At the DFT-HSE06 level, Mg2Sc2MoWO8 (C2/m, no. 12) (remark: not the ground state) shows a min. Mg–1NN distance of 1.961 Å and a longest Mg bond length in the first coordination shell of 1.993 Å.

At the DFT-r2SCAN level, Mg2V2O7 (C2/m) shows a min. Mg–1NN distance of 2.053 Å and a longest Mg bond length in the first coordination shell of 2.188 Å.